First-principles data

Task: estimate the PBE0-D3(BJ)//ωB97X-D3(BJ) result for the dissociative (e,2e) reaction of gas-phase CHBrI leading to neutral CHI and the Br⁺ ion (remark: not checked against measurements; a ground state's spin is unsure).
Answer: thermochemical onset at 0 K 15.08 eV

Q: What does PBE0-D3(BJ)//ωB97X-D3(BJ) give for the reaction GaHF2(g) + e⁻ → GaHF(g) + F⁻(g) (remark: not checked against measurements)?
A: The thermochemical onset at 0 K is 2.05 eV.

Q: What does PBE0-D3(BJ)//ωB97X-D3(BJ) give for the dissociative (e,2e) reaction of gas-phase AsOBr2 leading to neutral AsOBr and the Br⁺ ion (remark: not checked against measurements)?
A: The thermochemical onset at 0 K is 12.79 eV.

Q: What does PBE0-D3(BJ)//ωB97X-D3(BJ) give for the gas-phase ion-pair formation e⁻ + Co(CO)2(NO)(NCMe) → Co(CO)(NO)(NCMe)⁻ + CO⁺ + e⁻ (NCMe: acetonitrile) (remark: not checked against measurements)?
A: The thermochemical onset at 0 K is 14.73 eV.

Task: estimate the CCSD(T)//ωB97X-D3(BJ) result for electron-impact ion-pair formation from gas-phase SbOF giving SbF⁺ and O⁻ (remark: not checked against measurements).
Answer: thermochemical onset at 0 K 11.99 eV

Task: estimate the B2GP-PLYP-D3(BJ)//ωB97X-D3(BJ) result for the gas-phase dissociative ionization e⁻ + Hf(NH2) → Hf⁺ + NH2 + 2 e⁻ (remark: not checked against measurements; an atom's spin-orbit lowering may be too small).
Answer: thermochemical onset at 0 K 10.92 eV

Task: estimate the ωB97M-V//ωB97X-D3(BJ) result for the gas-phase ion-pair formation e⁻ + CH2Ph → C7H6⁺ (SMILES [CH]c1ccccc1) + H⁻ + e⁻ (parent molecule: benzyl radical) (remark: not checked against measurements).
Answer: thermochemical onset at 0 K 11.33 eV

Q: What does PBE0-D3(BJ)//ωB97X-D3(BJ) give for the electron-attachment-induced fragmentation of vapor-phase SiHClI into SiHCl⁻ and neutral I (remark: not checked against measurements)?
A: The thermochemical onset at 0 K is 0.87 eV.

Task: estimate the ωB97M-V//ωB97X-D3(BJ) result for the gas-phase dissociative electron attachment e⁻ + AsHMe2 → AsMe2⁻ + H (remark: not checked against measurements).
Answer: thermochemical onset at 0 K 2.39 eV

Task: estimate the B2GP-PLYP-D3(BJ)//ωB97X-D3(BJ) result for the gas-phase dissociative electron attachment e⁻ + FeCpCl(CO)2 → FeCl(CO)2⁻ + Cp (remark: not checked against measurements; the double hybrid and the other functionals disagree).
Answer: thermochemical onset at 0 K 1.41 eV

Task: estimate the ωB97M-V//ωB97X-D3(BJ) result for the reaction PS(g) + e⁻ → P⁺(g) + S⁻(g) + e⁻ (remark: not checked against measurements).
Answer: thermochemical onset at 0 K 12.73 eV

Task: estimate the B2GP-PLYP-D3(BJ)//ωB97X-D3(BJ) result for the gas-phase dissociative electron attachment e⁻ + SiH2(SMe2) → SiH2⁻ + Me2S (remark: not checked against measurements).
Answer: thermochemical onset at 0 K 0.12 eV

Task: estimate the r2SCAN-D4//ωB97X-D3(BJ) result for the gas-phase ion-pair formation e⁻ + ZnEtCl → ZnCl⁻ + C2H5⁺ + e⁻ (remark: not checked against measurements).
Answer: thermochemical onset at 0 K 8.97 eV

Task: estimate the r2SCAN-D4//ωB97X-D3(BJ) result for the gas-phase dissociative ionization e⁻ + Rh(Me-amd)(cod) → Rh(cod) + Me-amd⁺ (rearranged) + 2 e⁻ (Me-amd: N,N'-dimethylacetamidinato, cod: 1,5-cyclooctadiene) (remark: not checked against measurements).
Answer: thermochemical onset at 0 K 12.07 eV

Task: estimate the PBE0-D3(BJ)//ωB97X-D3(BJ) result for the gas-phase electron-impact dissociative ionization GeCl4(NH3) + e⁻ → NH3⁺ + GeCl4 + 2e⁻ (remark: not checked against measurements).
Answer: thermochemical onset at 0 K 10.18 eV

Task: estimate the B2GP-PLYP-D3(BJ)//ωB97X-D3(BJ) result for the gas-phase dissociative ionization e⁻ + La(OMe) → La⁺ + OCH3 + 2 e⁻ (remark: not checked against measurements; an atom's spin-orbit lowering may be too small).
Answer: thermochemical onset at 0 K 10.62 eV

Q: What does r2SCAN-D4//ωB97X-D3(BJ) give for the gas-phase dissociative ionization e⁻ + AuBr3 → AuBr2 + Br⁺ + 2 e⁻ (remark: not checked against measurements; includes a large, rough spin-orbit shift)?
A: The thermochemical onset at 0 K is 12.77 eV.

Task: estimate the r2SCAN-D4//ωB97X-D3(BJ) result for the gas-phase dissociative ionization e⁻ + CF3CH=CHF → CF3CCHF⁺ (rearranged) + H + 2 e⁻ (parent molecule: (E)-1,3,3,3-tetrafluoropropene).
Answer: thermochemical onset at 0 K 12.42 eV

Task: estimate the CCSD(T)//ωB97X-D3(BJ) result for the gas-phase dissociative ionization e⁻ + SiH2(NHtBu) → SiH(NHtBu) + H⁺ + 2 e⁻ (remark: not checked against measurements).
Answer: thermochemical onset at 0 K 15.70 eV

Task: estimate the r2SCAN-D4//ωB97X-D3(BJ) result for the gas-phase dissociative ionization e⁻ + GeCl3(StBu) → GeCl3 + StBu⁺ (rearranged) + 2 e⁻ (remark: not checked against measurements).
Answer: thermochemical onset at 0 K 9.16 eV

Q: What does B2GP-PLYP-D3(BJ)//ωB97X-D3(BJ) give for the gas-phase dissociative ionization e⁻ + Zn(MeCp)2 → Zn(MeCp) + MeCp⁺ + 2 e⁻ (remark: not checked against measurements; a ground state's spin is unsure)?
A: The thermochemical onset at 0 K is 10.45 eV.

Q: What does CCSD(T)//ωB97X-D3(BJ) give for the gas-phase dissociative electron attachment e⁻ + Hacac → CH3C(OH)CHCO + CH3⁻ (parent molecule: acetylacetone (enol)) (remark: not checked against measurements)?
A: The thermochemical onset at 0 K is 3.72 eV.

Task: estimate the B2GP-PLYP-D3(BJ)//ωB97X-D3(BJ) result for the electron-attachment-induced fragmentation of vapor-phase GeOCl2 into GeOCl⁻ and neutral Cl (remark: not checked against measurements).
Answer: thermochemical onset at 0 K -0.20 eV

Q: What does r2SCAN-D4//ωB97X-D3(BJ) give for the gas-phase dissociative electron attachment e⁻ + AlCl2(StBu) → AlCl2 + StBu⁻ (remark: not checked against measurements)?
A: The thermochemical onset at 0 K is 1.73 eV.

Task: estimate the ωB97M-V//ωB97X-D3(BJ) result for the dissociative (e,2e) reaction of gas-phase CdBr2 leading to neutral CdBr and the Br⁺ ion (remark: not checked against measurements).
Answer: thermochemical onset at 0 K 15.13 eV

Task: estimate the CCSD(T)//ωB97X-D3(BJ) result for the gas-phase dissociative electron attachment e⁻ + Ti(OMe)2 → Ti(OMe) + OCH3⁻ (remark: not checked against measurements; a ground state's spin is unsure).
Answer: thermochemical onset at 0 K 3.73 eV

Q: What does r2SCAN-D4//ωB97X-D3(BJ) give for the gas-phase dissociative electron attachment e⁻ + SiF2I → SiFI⁻ + F (remark: not checked against measurements)?
A: The thermochemical onset at 0 K is 3.58 eV.

Q: What does ωB97M-V//ωB97X-D3(BJ) give for the gas-phase ion-pair formation e⁻ + GeMe3(NC4H8) → GeMe2(NC4H8)⁺ + CH3⁻ + e⁻ (ligand: pyrrolidino) (remark: not checked against measurements)?
A: The thermochemical onset at 0 K is 8.82 eV.

Task: estimate the ωB97M-V//ωB97X-D3(BJ) result for the gas-phase dissociative ionization e⁻ + hfac → CF3C(O)CHCO + CF3⁺ + 2 e⁻ (parent molecule: the neutral radical of the hexafluoroacetylacetonato ligand) (remark: not checked against measurements).
Answer: thermochemical onset at 0 K 9.91 eV

Q: What does ωB97M-V//ωB97X-D3(BJ) give for electron-impact ion-pair formation from gas-phase GeO(OH)2 giving Ge(OH)2⁺ and O⁻ (remark: not checked against measurements; unsure, as CCSD(T) disagrees)?
A: The thermochemical onset at 0 K is 11.57 eV.

Q: What does B2GP-PLYP-D3(BJ)//ωB97X-D3(BJ) give for the dissociative (e,2e) reaction of gas-phase HfHCl3 leading to neutral HfHCl2 and the Cl⁺ ion (remark: not checked against measurements)?
A: The thermochemical onset at 0 K is 18.31 eV.

Q: What does B2GP-PLYP-D3(BJ)//ωB97X-D3(BJ) give for the gas-phase dissociative ionization e⁻ + GaMe2(nBu) → GaMe(nBu)⁺ + CH3 + 2 e⁻ (remark: not checked against measurements)?
A: The thermochemical onset at 0 K is 8.71 eV.